DFT results

According to r2SCAN+rVV10, a vacuum-separated HfO₂ (001) slab containing 6 cation planes and constructed from the non-centrosymmetric orthorhombic structure (space group Pca2_1) (NH-for-O substitution on both sides, 2 per side per 26 Å² cell, polar c-axis, sides named by the as-cut polarization direction) (remark: not checked against measurements; the film left that phase as it relaxed, and what it became depends on the search) has a mean bond length of O bound to 3 cations (at the polarization's negative face) of 2.05 Å and a mean Bader charge of O bound to 3 cations (at the polarization's negative face) of -1.28 e. At the r2SCAN+rVV10 level, a vacuum-separated ZrO₂ (110) slab containing 8 cation planes and constructed from the non-centrosymmetric orthorhombic structure (space group Pca2_1) (c as polar axis, peroxo groups on both surfaces from 3 additional O per 37 Å² on each) (remark: not checked against measurements) shows a mean bond length of O bound to 3 cations (at the surface) of 2.07 Å, a mean Bader charge of O bound to 3 cations (at the surface) of -1.31 e, a mean bond length of peroxide O bound to 1 cation (at the surface) of 2.06 Å, a mean Bader charge of peroxide O bound to 1 cation (at the surface) of -0.52 e, a mean bond length of peroxide O bound to 2 cations (at the surface) of 2.21 Å and a mean Bader charge of peroxide O bound to 2 cations (at the surface) of -0.66 e.